Computed values

Task: estimate the DFT (LDA) result for trigonal ordered Cd0.5Zn0.5S (P3m1, no. 156) (+1% (0001) biaxial strain).
Answer: harmonic average of the effective mass of holes over crystal directions 0.385 m₀, strain energy Es 1.437 meV per atom and direction-averaged in-plane stress σip (positive for tension) 1.220 GPa